Task: estimate the DFT-PBEsol result for InAl5Sb6 in Pm (ε_biax = +0.5% in the (001) plane).
Answer: maximum distance from Sb to its first-shell neighbors 2.806 Å and ε⊥ (normal to the (001) plane) -0.295 %

Q: What does DFT-r2SCAN give for InSb in Cmcm?
A: The maximum distance from Sb to its first-shell neighbors is 4.052 Å.

Q: What does DFT-r2SCAN give for In2GaAlSb4 in Amm2 (-0.5% biaxial strain in the (001) plane)?
A: The maximum distance from Sb to its first-shell neighbors is 2.813 Å and the ε⊥ (normal to the (001) plane) is 0.493 %.

Q: What does DFT-r2SCAN give for arsenopyrite-type RhSb2 (+1.2% uniaxial strain parallel to [100])?
A: The maximum distance from Sb to its first-shell neighbors is 2.882 Å and the average strain perpendicular to the loading direction is -0.336 %.

Q: What does DFT-r2SCAN give for Sr4Pd8Bi3Sb in Fmm2 (ε_biax = +1.5% in the (010) plane)?
A: The maximum distance from Sb to its first-shell neighbors is 2.743 Å and the ε⊥ (normal to the (010) plane) is -1.531 %.